Formula  Case  Theory  Remark  Rh 3d5/2 binding energy (referenced to the Fermi level, calibrated to one measured line) [eV]  Binding energy offset of the rhodium 3d5/2 photoemission peak from the substrate's own peak [eV]  Initial-state Rh 3d5/2 chemical shift referenced to the substrate signal [eV]  Final-state contribution to the Rh 3d5/2 core-level shift relative to the substrate peak [eV]
clean Rh(111)  surface Rh atom (bonded to 9 Rh, and to F of the adsorbate; level with the adsorbate-free surface's top heavy atom; one of 7 alike) beside the adsorbed product of the step MoF6 → MoF5* + F*, adsorbed at a surface density of 1.01 × 10¹⁴ per cm²  r2SCAN ΔSCF on r2SCAN+rVV10 geometries  its lab check passed, but had no case like this; the product may have lower forms  306.87  -0.35  -0.36  0.01